Simulation summary

Ti2YGe2 in I4/mmm, No. 139 | r²SCAN | Ge 4p orbital occupancy per atom 3.2 | mean energy of the filled germanium 4p states measured from the Fermi level -2.89 eV
SrBAsO5 in P3121, No. 152 | r²SCAN | energy separation ΔE to the next valence band 0.77 eV
SmCsP4O12 in P21/c, No. 14 | r²SCAN | shear modulus 37.5 GPa | Young's modulus of elasticity 93.3 GPa | Poisson's coefficient ν 0.24 | density ρ 3.95 g/cc | bulk modulus 58.4 GPa | universal anisotropy index A^U 0.52
C10H9N3O4 in P-1 | r2SCAN+rVV10 | n-type DOS effective mass 6.7 m0 | N_C (300 K) 4.3e+20 cm⁻³ | energy separation to the next conduction band 0.02 eV | hole effective mass 9.6 m0 | valence band DOS mass 12 m0 | valence band effective density of states N_v at 300 K 1e+21 cm⁻³
ZnSiP in C2/m, No. 12 | r2SCAN shifted to the HSE06 gap | n (E ∥ b, λ = 589 nm) 3.39 | n(589 nm) for E ⊥ bc 3.56 | RI at 589 nm (along c) 4.12
Zr2AlSi3 in Amm2 | r²SCAN | ρλ figure of merit along the worst transport axis 36.6 ×10⁻¹⁶ Ω m²
AlGaMg in P-6m2, No. 187 | r²SCAN | average net Bader charge per Mg atom 1.55 e | average net Bader charge per Ga atom -1.60 e | average net Bader charge per Al atom 0.05 e
SnZn4Pd3La2 in P-4m2, No. 115 | r²SCAN | DOS at E_F with SOC 0.56 per eV per atom
TlGeVI6 in P312, No. 149 | r2SCAN+U+rVV10 | highest zero-field quadrupole resonance frequency of the I nuclei 169 MHz
Al3Zn5Ba2 in P-4m2, No. 115 | r²SCAN | 400–700 nm absorption cross section per volume of a sphere in water in the small-particle limit 17 μm²/μm³ | 700–1350 nm absorption cross section per volume of a sphere in water in the small-particle limit 5.7 μm²/μm³
ZnY3N in Cmcm, No. 63 | r²SCAN | shear modulus 46.5 GPa | Young's modulus of elasticity 117 GPa | Poisson's coefficient ν 0.26 | density ρ 5.36 g/cc | bulk modulus 80.0 GPa | universal anisotropy index A^U 0.08
CaGeS2 in Pmc21, No. 26 | r2SCAN shifted to the HSE06 gap | calculated optical absorption onset relative to E_g 0.06 eV | lowest photon energy with direct absorption coefficient α_dir ≥ 10 μm⁻¹ 1.78 eV | α_dir(589 nm) 13 per μm | ideal solar cell efficiency for a 0.5 μm thick absorber with direct absorption only 29.8 %